Si(100)-(2×1), with one NH2 and one H on each dimer, and every NH2 on the same side of the row, etch step (*Si)2(*SiH)Si(NH2) + HBr(g) → (*Si)2(*SiH)SiBr + NH3(g) (HBr replacing NH2), 1.18 nm² cell by r2SCAN+rVV10 (remark: this method missed its lab check on barriers; a higher saddle may lie on the way; a lower path may exist; the saddle covers only a later part of the step) → activation barrier (from the adsorbed state) 0.53 eV, transition-state energy (relative to the separated reactants) -0.54 eV
homogeneous gas reaction in which Mo(CH2CHCH2)4 and Al(CH3)3 swap ligands to yield Mo(CH2CHCH2)3(CH3) and Al(CH2CHCH2)(CH3)2 by ωB97M-V//ωB97X-D3(BJ) → Eckart tunneling factor at the highest transition state (100 °C) 1.1, Eckart tunneling factor at the highest transition state (200 °C) 1.1, Eckart tunneling factor at the highest transition state (300 °C) 1.1, Eckart tunneling factor at the highest transition state (400 °C) 1
HfZrO4 [No. 7], Y–Ta complex (Y_{Hf}–Ta_{Hf}), polar orthorhombic phase, Hf and Zr in alternate (001) planes, charge +1, spin 1/2, about C1 symmetry, nucleus: Hf with 7 O at 2.09 to 2.28 Å, 2.12 Å from the atom with the most spin by hybrid DFT (HSE06) (remark: a lower, rearranged state exists) → net spin on the atom (in its Voronoi cell) -0.008 electrons, net p spin on the atom (in its PAW sphere) -0.001 electrons, net d spin on the atom (in its PAW sphere) -0.008 electrons
the gas-phase protolysis MoO2BrI + HI → MoO2I2 + HBr by PW6B95-D3(BJ)//ωB97X-D3(BJ) (remark: the same calculation in ωB97M-V missed its lab check on transition metals' reaction enthalpies) → reaction enthalpy at 298 K 2.2 kJ/mol
amorphous In-Ga oxide (In:Ga = 1:2), Ga atom (bonded to 4 O; 3.61 Å from the defect) at an O vacancy (charge 0; the missing O was bonded to 2 In and 1 Ga; nearest metals In at 1.6 Å, Ga at 1.8 Å, In at 2.7 Å, Ga at 3.0 Å and Ga at 3.3 Å) by DFT (r2SCAN) (remark: not checked against measurements; a learned potential made the glass; with the core hole its sign may differ) → initial-state Ga 1s binding-energy shift (relative to its element's mean in the defect-free film) -0.34 eV, initial-state Ga 1s binding-energy shift (relative to the same atom without the defect) 0.11 eV
ScF3(100) surface at a six-coordinate site, ligand transfer F* + SiCl2(CH3)2 → Cl* + SiFCl(CH3)2, which hands Cl to a top Sc atom (originally bonded to 6 F), A = 1.62 nm² per surface cell by rev-vdW-DF2//r2SCAN+rVV10 (remark: r2SCAN+rVV10 missed its lab check on barriers; a lower path may exist; other bonds change too; the barrier may be largely the molecule's release from another site; the saddle covers only part of the step) → activation barrier (from the adsorbed state) 0.43 eV, transition-state energy (relative to the separated reactants) -0.37 eV, reverse barrier (from the adsorbed products) 0.68 eV
(101)-oriented alpha-cristobalite SiO2 with 4.9 Q3 Si-OH surface sites per nm², band of the Hf-N stretch of N bonded to two C, Hf and Zn (mixed with the skeletal bend at N bonded to two C, Hf and Zn; skeletal bend at Zn bonded to N and three O; one mode per cell) at the reacting site after the step Zn-O-H* + Hf(NMe2)4 → Zn-O-Hf(NMe2)3* + HNMe2 (earlier: ZnMe2 binds at O-H and loses Me as CH4, then H2O replaces the grafted group's Me with OH, releasing CH4), A_cell = 1.6 nm² by rev-vdW-DF2 (remark: such values missed their lab check in r2SCAN+rVV10; the product may have lower forms) → harmonic wavenumber 480 cm-1
amorphous Ga-Zn oxide (Ga:Zn = 2:1), Ga atom (bonded to 5 O; 3.96 Å from the defect) at interstitial H (charge +1; as a hydroxyl; nearest metals Zn at 2.3 Å, Ga at 2.4 Å, Zn at 2.5 Å, Ga at 2.7 Å and Ga at 3.2 Å) by DFT (r2SCAN) (remark: not checked against measurements; a learned potential made the glass; includes a lasting rearrangement of the glass; without the cell's charged background, about 0.2 eV higher per unit of positive charge; with the core hole its sign may differ) → initial-state Ga 1s binding-energy shift (relative to its element's mean in the defect-free film) 0.16 eV, initial-state Ga 1s binding-energy shift (relative to the same atom without the defect) 0.07 eV
monoclinic HfO2 [P21/c], W on Hf's site next to interstitial H, charge -1, spin 1, about C1 symmetry, nucleus: W with 1 H at 1.64 Å and 7 O at 2.01 to 2.67 Å, part of the defect and with the most spin by PBEsol on HSE06 geometries → net spin on the atom (in its Voronoi cell) 1.323 electrons
rutile TiO2, substitutional Ta on the Ti site (Ta_{Ti}), charge 0, spin 1/2, about C2v symmetry, nucleus: Ti with 6 O at 2.00 to 2.03 Å, with the most spin by DD-PBE0 on HSE06 geometries (remark: hardly checked against measurements for such a metal; the defect's images may have set the spin's place; much of the isotropic part may be the PAW potential's error; the orbital term is left out, and may be large) → isotropic ⁴⁷Ti hyperfine coupling a 21.2 MHz
cubic BN [No. 216], vacancy–Si complex (V_{N}–Si_{B}), charge 0, spin 1, about C3v symmetry, nucleus: B with 4 N at 1.56 to 1.58 Å, 4.66 Å from the atom with the most spin, mean of 3 alike by hybrid DFT (HSE06) → quadrupole coupling eQVzz/h of ¹¹B 0.14 MHz, net spin on the atom (in its Voronoi cell) 0.005 electrons, net s spin on the atom (in its PAW sphere) 0.001 electrons, net p spin on the atom (in its PAW sphere) 0.004 electrons
monoclinic ZrO2, vacancy–Ti complex (V_{O}–Ti_{Zr}), charge +1, spin 1/2, on the O site with 3 Zr at a mean 2.09 Å, about C1 symmetry, nucleus: O with 2 Zr at 2.00 to 2.12 Å and 1 Ti at 2.11 Å, 2.11 Å from the atom with the most spin by r2SCAN on HSE06 geometries → net spin on the atom (in its Voronoi cell) 0.020 electrons
SiMe3(NMe2) adsorbed on bare tetragonal W2N(001), of the β-Mo2N type, molecular adsorbate, areal density 0.68 nm⁻² by r2SCAN+rVV10 (remark: the surface is metastable, as it has a lower form; at best metastable, as a reacted form is lower in r2SCAN+rVV10) → net Bader charge on the adsorbate -0.07 e, work function change on adsorption -0.98 eV
clean InAs(110) surface, reaction Sb(CH3)3(g) → Sb(CH3)2* + CH3* (dissociative adsorption; Sb(CH3)2 goes to the As atom and CH3 to the In atom) at two bonded surface atoms (bare In and bare As), lateral cell area of 1.57 nm² by r2SCAN+rVV10 → Bader charge of the reacting As atom at the transition state -0.81 e, Bader charge of the reacting In atom at the transition state 0.89 e, Bader charge of the reacting Sb atom at the transition state 1.11 e, Bader charge of the reacting C atom at the transition state -0.42 e
a single Ir adatom on monolayer MoS2 under 3% of biaxial tension by r2SCAN+rVV10 (remark: this method missed its lab check on metal adatoms) → adsorption energy from the free atom (negative if bound) -3.389 eV
hydroxylated hexagonal La2O3(0001), with 10.0 OH per nm², C atom (in C9H24HfN3; bonded to 3 H and N; one of 3 alike) of the adsorbed product of the step O-H* + Hf(NEtMe)4 → O-Hf(NEtMe)3* + HNEtMe, coverage 0.83 per nm² by HSE06 ΔSCF on r2SCAN+rVV10 geometries (remark: not checked against measurements; one of several forms of this termination; the surface is metastable, as it has a lower form; the product may have lower forms; a little less sure, as it converged slowly) → core-level C 1s binding-energy shift (relative to C bonded to 3 H and N in gaseous Hf(NEtMe)4, a mean over 4 such atoms) -1.43 eV